LaCo in R-3m, Ni substituting for Co, 1 in 14; DFT (PBEsol); DOS within ~0.4 eV of EF 1.458 states/eV per atom